{"formula": "Co2InCu", "sg": "Cm", "xc": "PBEsol", "mean bond length between the In site and its 12 nearest neighbours [Å]": 2.677}
{"formula": "InAl6", "sg": "C2/m, No. 12", "xc": "PBEsol", "mean bond length between the In site and its 12 nearest neighbours [Å]": 3.010}